{"formula": "cubic strontium titanate", "sg": "No. 221", "case": "V_Sr (q = 0), 35-atom cell, from the pure elements", "xc": "MACE-MPA-0 (machine-learned potential)", "defect formation enthalpy ΔHf [eV]": 7.86}
{"formula": "SnSi7", "sg": "P-43m", "case": "neutral Sn vacancy, 32-atom cell, Sn-rich", "xc": "r²SCAN", "defect formation enthalpy ΔHf [eV]": 3.56}
{"formula": "trigonal GaAl5P3As3", "sg": "No. 156", "case": "Ga_Al (q = 0) (site 3 of 5), 48-atom cell, from the pure elements", "xc": "GGA-PBEsol", "defect formation enthalpy ΔHf [eV]": 0.28}
{"formula": "tetragonal sodium hydride", "sg": "No. 139", "case": "V_Na (q = 0), under +1% of biaxial strain in the (001) plane, 32-atom cell, H-rich", "xc": "GGA-PBE", "defect formation enthalpy ΔHf [eV]": 2.63}
{"formula": "Bi3SbS3Te3", "case": "V_S (q = 0) (next to 5 Bi and 1 Sb) in a sheet, 20-atom cell, from the pure elements", "xc": "GGA-PBE", "defect formation enthalpy ΔHf [eV]": 1.65}
{"formula": "LiBO2", "sg": "P21/c", "case": "neutral Li vacancy, 32-atom cell, from the pure elements", "xc": "r2SCAN+rVV10", "remark": "doubtful: it includes the strain energy of another functional's geometry", "defect formation enthalpy ΔHf [eV]": 5.86}
{"formula": "Sn2S3Te", "sg": "P3m1", "case": "neutral Te-on-Sn antisite (next to 6 S), 24-atom cell, from the pure elements", "xc": "r2SCAN+D3(BJ)", "defect formation enthalpy ΔHf [eV]": 1.83}
{"formula": "tetragonal Cs2NiO2", "sg": "No. 139", "case": "Ni_i (q = 0), 25-atom cell, from the pure elements", "xc": "GGA-PBEsol", "defect formation enthalpy ΔHf [eV]": 2.13}
{"formula": "VNbSe4", "sg": "P-6m2", "case": "neutral Nb vacancy, 24-atom cell, from the pure elements", "xc": "PBE+D3(BJ)", "defect formation enthalpy ΔHf [eV]": 4.37}
{"formula": "monoclinic ordered GaAs0.8Sb0.2", "sg": "No. 8", "case": "F_i (q = 0), 30-atom cell, from the pure elements", "xc": "PBEsol+D3", "remark": "doubtful: it includes the strain energy of another functional's geometry", "defect formation enthalpy ΔHf [eV]": -2.22}
{"formula": "monoclinic silica", "sg": "No. 8", "case": "V_O (q = 0) (site 13 of 14), 36-atom cell, O-rich", "xc": "SevenNet-l3i5+D3(BJ) (machine-learned potential)", "defect formation enthalpy ΔHf [eV]": 5.54}
{"formula": "hexagonal molybdenum monoarsenide", "sg": "No. 194", "case": "V_Mo (q = 0) (site 2 of 2), 32-atom cell, Mo-rich", "xc": "SevenNet-l3i5 (machine-learned potential)", "defect formation enthalpy ΔHf [eV]": -0.39}
{"formula": "monoclinic Nb4CN3", "sg": "No. 8", "case": "V_Nb (q = 0) (next to 3 C and 3 N), 24-atom cell, from the pure elements", "xc": "GGA-PBE", "defect formation enthalpy ΔHf [eV]": 4.02}
{"formula": "rock-salt silver bromide", "case": "V_Ag (q = 0), 32-atom cell, Ag-rich", "xc": "PET-OMat-S+D3(BJ) (machine-learned potential)", "defect formation enthalpy ΔHf [eV]": 0.09}
{"formula": "ordered Rb0.5K0.5Br0.5I0.5", "sg": "R3m", "case": "neutral rubidium-on-potassium antisite, 28-atom cell, from the pure elements", "xc": "SevenNet-l3i5 (machine-learned potential)", "defect formation enthalpy ΔHf [eV]": 0.00}
{"formula": "Mg2CdZnO4", "sg": "Cm", "case": "neutral Mg-on-Cd antisite, 32-atom cell, from the pure elements", "xc": "r²SCAN", "remark": "doubtful", "defect formation enthalpy ΔHf [eV]": -3.52}
{"formula": "AlNb2", "sg": "P63/mmc", "case": "neutral Al-on-Nb antisite (14-fold site), 36-atom cell, Nb-rich", "xc": "PET-OMat-S (machine-learned potential)", "defect formation enthalpy ΔHf [eV]": 0.39}
{"formula": "MnBi2Te4", "case": "Te_Bi (q = 0) in a sheet, 28-atom cell, from the pure elements", "xc": "GGA-PBEsol", "defect formation enthalpy ΔHf [eV]": 1.05}
{"formula": "orthorhombic ScTaB4", "sg": "No. 47", "case": "V_Sc (q = 0), under -1.5% of biaxial strain in the (001) plane ({10-10} on the underlying hexagonal axes), 24-atom cell, from the pure elements", "xc": "GGA-PBEsol", "remark": "doubtful: it includes the strain energy of another functional's geometry", "defect formation enthalpy ΔHf [eV]": 5.09}
{"formula": "rhombohedral rubidium hexafluorobismuthate", "sg": "No. 148", "case": "F_i (q = 0), under +2% of biaxial strain in the (0001) plane, 24-atom cell, from the pure elements", "xc": "LDA", "remark": "doubtful: it includes the strain energy of another functional's geometry", "defect formation enthalpy ΔHf [eV]": 0.55}
{"formula": "cubic zinc oxide", "sg": "No. 216", "case": "V_Zn (q = 0), 32-atom cell, Zn-rich", "xc": "GGA-PBE", "defect formation enthalpy ΔHf [eV]": 5.25}
{"formula": "tetragonal CdZn2S2Se", "sg": "No. 119", "case": "Cu_i (q = 0), 30-atom cell, from the pure elements", "xc": "GGA-PBEsol", "defect formation enthalpy ΔHf [eV]": 2.30}
{"formula": "MoSi2-type Hf2Cu", "sg": "I4/mmm", "case": "neutral H interstitial, under -0.8% of biaxial strain in the (001) plane, 27-atom cell, Cu-rich", "xc": "LDA", "remark": "doubtful: it includes the strain energy of another functional's geometry", "defect formation enthalpy ΔHf [eV]": -0.66}
{"formula": "trigonal Ag9InGaBi", "sg": "No. 143", "case": "Ag_i (q = 0), 36-atom cell, from the pure elements", "xc": "r2SCAN+D4", "remark": "doubtful: it includes the strain energy of another functional's geometry", "defect formation enthalpy ΔHf [eV]": 0.18}